First-principles data

1. As3Cs2Th2 in P-6m2: rev-vdW-DF2 density 5.80 g/cm³, energy above competing phases 80 meV/atom, states at Fermi level 0.35 per eV per atom
2. HfNb3Se2 in Cm: r²SCAN+rVV10 density 8.41 g/cm³, energy above competing phases 40 meV/atom, cohesive energy 6.14 eV/atom, states at Fermi level 0.39 per eV per atom
3. Cl34La12O in Pm: DFT-r2SCAN density 3.73 g/cm³, energy above competing phases 32 meV/atom, cohesive energy 4.81 eV/atom
4. AsGe in C2/m: DFT-r2SCAN density 4.91 g/cm³, energy above competing phases -13 meV/atom, cohesive energy 3.44 eV/atom [measured: density 5.37 g/cm³ (SiAs type, directly measured density)]
5. Mg4NaTi in Pmma: r²SCAN+rVV10 density 2.07 g/cm³, energy above competing phases 113 meV/atom, cohesive energy 2.11 eV/atom, states at Fermi level 0.46 per eV per atom
6. O4SbTl in C2/c: DFT-r2SCAN density 8.06 g/cm³, cohesive energy 3.80 eV/atom
7. SiZr in Cmcm: DFT-r2SCAN density 5.25 g/cm³, energy above competing phases 178 meV/atom, cohesive energy 5.98 eV/atom, states at Fermi level 0.37 per eV per atom [measured: SiZr (orthorhombic): density 5.66 g/cm³]
8. Bi6La12PdSe5 in C2/m: r²SCAN+rVV10 density 7.37 g/cm³, energy above competing phases 43 meV/atom, cohesive energy 5.12 eV/atom, states at Fermi level 0.53 per eV per atom
9. AlCrO4Zn in P4_122: DFT-r2SCAN density 5.02 g/cm³, energy above competing phases 1 meV/atom, cohesive energy 5.43 eV/atom
10. FeNiPt in Cmmm: DFT-r2SCAN density 13.35 g/cm³, energy above competing phases 23 meV/atom, cohesive energy 5.25 eV/atom, states at Fermi level 0.75 per eV per atom
11. CoGe2Ni in Pmn2_1: DFT-r2SCAN density 8.36 g/cm³, energy above competing phases 6 meV/atom, cohesive energy 4.46 eV/atom, states at Fermi level 0.25 per eV per atom
12. AsTl in P4/nmm: r²SCAN+rVV10 density 9.27 g/cm³, energy above competing phases 279 meV/atom, cohesive energy 2.45 eV/atom, states at Fermi level 0.32 per eV per atom
13. Ba3PtS3Se3Zr in Cc: DFT-r2SCAN density 5.53 g/cm³, energy above competing phases 67 meV/atom, cohesive energy 4.95 eV/atom
14. GeI3In in R-3: r²SCAN+rVV10 density 4.81 g/cm³, energy above competing phases 162 meV/atom, cohesive energy 2.54 eV/atom
15. BFe2O6Rh in Pnma: r²SCAN+U density 5.49 g/cm³, energy above competing phases 47 meV/atom
16. K6Li4Ba5Mg5H30 in P1: DFT-r2SCAN density 2.63 g/cm³, energy above competing phases 12 meV/atom, cohesive energy 2.48 eV/atom
17. O5V2 in C2/m: r²SCAN+U density 3.38 g/cm³ [measured: O5V2 (Pmmn): density 3.357 g/cm³]
18. AgTa3Se6 in Cmc21: DFT-r2SCAN density 7.91 g/cm³, energy above competing phases 36 meV/atom, cohesive energy 5.00 eV/atom, states at Fermi level 0.51 per eV per atom
19. B2CsO5TlZn in P1: DFT-r2SCAN density 4.91 g/cm³, energy above competing phases 35 meV/atom, cohesive energy 5.15 eV/atom
20. C4Mo4SnTi2Zn in P-6m2: DFT-r2SCAN density 7.87 g/cm³, cohesive energy 5.95 eV/atom, states at Fermi level 0.588 per eV per atom
21. As14Ba14Hg7KNa13Ra7S14 in P3: DFT-r2SCAN density 4.93 g/cm³, energy above competing phases 36 meV/atom, cohesive energy 3.33 eV/atom
22. CHf2N in I4_1/amd: DFT-r2SCAN density 13.20 g/cm³, energy above competing phases -13 meV/atom, cohesive energy 7.85 eV/atom, states at Fermi level 0.20 per eV per atom
23. B32CsLi6Ti12 in P6/mmm: DFT-r2SCAN density 3.53 g/cm³, energy above competing phases 36 meV/atom, cohesive energy 6.00 eV/atom, states at Fermi level 0.09 per eV per atom
24. O7SrTi3 in Cmce: DFT-r2SCAN density 4.40 g/cm³, cohesive energy 6.60 eV/atom
25. B16Rh3Zr7 in R-3m: DFT-r2SCAN density 6.82 g/cm³, energy above competing phases 48 meV/atom, cohesive energy 6.86 eV/atom, states at Fermi level 0.23 per eV per atom
26. BrN3Sb12ScZr19 in P312: DFT-r2SCAN density 7.54 g/cm³, energy above competing phases 61 meV/atom, cohesive energy 5.41 eV/atom, states at Fermi level 0.42 per eV per atom
27. HfPt4 in I4/m: DFT-r2SCAN density 19.75 g/cm³, cohesive energy 6.60 eV/atom, states at Fermi level 0.953 per eV per atom
28. Ca2Ni3O8 in C2/m: r²SCAN+U density 4.44 g/cm³, energy above competing phases 29 meV/atom
29. SrCdO2 in R-3m: DFT-r2SCAN density 4.80 g/cm³, energy above competing phases 174 meV/atom, cohesive energy 4.09 eV/atom
30. KIn(CO3)(OH)2 in Cmcm: r²SCAN+rVV10 density 3.36 g/cm³, cohesive energy 4.65 eV/atom
31. α-O7Si2Y2: r²SCAN+rVV10 density 4.30 g/cm³, energy above competing phases 51 meV/atom, cohesive energy 6.98 eV/atom [measured: density 4.18 g/cm³ (α, theoretical (X-ray) density)]
32. WPt3 in I4/mmm: DFT-r2SCAN density 21.02 g/cm³, energy above competing phases 54 meV/atom, cohesive energy 6.50 eV/atom, states at Fermi level 0.67 per eV per atom